Calculated properties

Rb3K3Cd6As4P2 [C2/m] by PET-OMat-S (machine-learned potential) -> transverse wave speed c_T in a polycrystalline solid 2.008 km s⁻¹, θ_D^el 209.1 K
ordered Zn0.25Cd0.75SnAs1.5Sb0.5 [P1] by PET-MAD-S 1.6+D3(BJ) (machine-learned potential) -> transverse wave speed c_T in a polycrystalline solid 2.022 km s⁻¹, θ_D^el 220.2 K
ordered Cu2CdSiTe2.5S1.5 [P1] by SevenNet-l3i5+D3(BJ) (machine-learned potential) -> transverse wave speed c_T in a polycrystalline solid 1.695 km s⁻¹, θ_D^el 197.5 K
CoRhNi2Cu3 [P21/m] by PET-OMat-S (machine-learned potential) -> transverse wave speed c_T in a polycrystalline solid 2.774 km s⁻¹, θ_D^el 405.1 K
Sc5GeSe3S2 [Cm] by r2SCAN -> transverse wave speed c_T in a polycrystalline solid 3.532 km s⁻¹, θ_D^el 420.3 K
GaScInN3 [Cc] by PET-OMat-S (machine-learned potential) -> transverse wave speed c_T in a polycrystalline solid 3.267 km s⁻¹, θ_D^el 450.5 K
Co6Pd [R-3m] by PBEsol -> transverse wave speed c_T in a polycrystalline solid 3.362 km s⁻¹, θ_D^el 500.3 K
V6CrMo3Al2 [I4mm] by SevenNet-l3i5 (machine-learned potential) -> transverse wave speed c_T in a polycrystalline solid 2.744 km s⁻¹, θ_D^el 379.9 K
Cr12PdRh3 [Fm-3] by PET-OMat-S (machine-learned potential) -> transverse wave speed c_T in a polycrystalline solid 2.928 km s⁻¹, θ_D^el 422.3 K
ordered Sr3Si0.75Ge0.25O [Pm] by MACE-MPA-0 (machine-learned potential) -> transverse wave speed c_T in a polycrystalline solid 2.833 km s⁻¹, θ_D^el 316.4 K
ordered TaVSi2As1.5P0.5 [I4mm] by SevenNet-0 (machine-learned potential) -> transverse wave speed c_T in a polycrystalline solid 2.322 km s⁻¹, θ_D^el 314.8 K
PdPt3Cu2Al2 [Fmm2] by r2SCAN -> transverse wave speed c_T in a polycrystalline solid 2.428 km s⁻¹, θ_D^el 338.7 K
Ir2Pd2CoNi3Si4 [Fmm2] by r2SCAN -> transverse wave speed c_T in a polycrystalline solid 2.684 km s⁻¹, θ_D^el 389.1 K
Hf3Ni2Si2Ge2 [Cm] by PET-OMat-S (machine-learned potential) -> transverse wave speed c_T in a polycrystalline solid 2.312 km s⁻¹, θ_D^el 308.5 K
ordered HgSe0.75S0.25 [Cm] by PBEsol -> transverse wave speed c_T in a polycrystalline solid 1.335 km s⁻¹, θ_D^el 147.8 K
Sn2SbTeSe3 [C2] by SevenNet-0 (machine-learned potential) -> transverse wave speed c_T in a polycrystalline solid 1.194 km s⁻¹, θ_D^el 127.1 K
Cu3AgNb4O12 [P1] by SevenNet-0 (machine-learned potential) -> transverse wave speed c_T in a polycrystalline solid 2.636 km s⁻¹, θ_D^el 388.7 K
Y4MnRe5Ni2Si8 [I-42m] by SevenNet-l3i5 (machine-learned potential) -> transverse wave speed c_T in a polycrystalline solid 2.379 km s⁻¹, θ_D^el 312.2 K
FeIrPt6 [I4/mmm] by r2SCAN -> transverse wave speed c_T in a polycrystalline solid 2.243 km s⁻¹, θ_D^el 304.9 K
YBiSb4O8BrCl [I4mm] by r2SCAN -> transverse wave speed c_T in a polycrystalline solid 2.559 km s⁻¹, θ_D^el 334.4 K
Zr8Au4Zn3Hg [Immm] by PET-OMAD-S (machine-learned potential) -> transverse wave speed c_T in a polycrystalline solid 1.683 km s⁻¹, θ_D^el 213.3 K
Pd6Cu6InSn2 [C2/m] by PET-MAD-S 1.6 (machine-learned potential) -> transverse wave speed c_T in a polycrystalline solid 1.685 km s⁻¹, θ_D^el 231.2 K
Ca2MgPAs [Cmc21] by PBEsol -> transverse wave speed c_T in a polycrystalline solid 3.305 km s⁻¹, θ_D^el 378.7 K
NiAgCu4 [P-3m1] by PBEsol -> transverse wave speed c_T in a polycrystalline solid 2.449 km s⁻¹, θ_D^el 356.1 K
Mg4Pb4TeS3Se4 [P1] by SevenNet-l3i5 (machine-learned potential) -> transverse wave speed c_T in a polycrystalline solid 1.905 km s⁻¹, θ_D^el 215.8 K
TiTaNi2Al2Si2 [Pmm2] by PBEsol -> transverse wave speed c_T in a polycrystalline solid 3.134 km s⁻¹, θ_D^el 437.3 K
HfVCo2Si2 [Pmn21] by SevenNet-0 (machine-learned potential) -> transverse wave speed c_T in a polycrystalline solid 2.639 km s⁻¹, θ_D^el 373.7 K
MgHf2Zr2N5 [Cm] by MACE-MPA-0 (machine-learned potential) -> transverse wave speed c_T in a polycrystalline solid 3.847 km s⁻¹, θ_D^el 561.3 K
ordered Ta1.5Nb0.5Au [Fmm2] by MACE-MPA-0 (machine-learned potential) (remark: doubtful: it relaxed to a cell whose proportions differ from the given one's by over 8%) -> transverse wave speed c_T in a polycrystalline solid 1.463 km s⁻¹, θ_D^el 187.2 K
ordered Al0.5Ga0.5SbO4 [Cm] by MACE-MPA-0+D3(BJ) (machine-learned potential) -> transverse wave speed c_T in a polycrystalline solid 3.512 km s⁻¹, θ_D^el 508.0 K
Cs2Zn2STe2 [C2/m] by PBEsol -> transverse wave speed c_T in a polycrystalline solid 1.561 km s⁻¹, θ_D^el 161.3 K
Pd4Ag2Hg [Immm] by SevenNet-l3i5 (machine-learned potential) -> transverse wave speed c_T in a polycrystalline solid 1.724 km s⁻¹, θ_D^el 225.4 K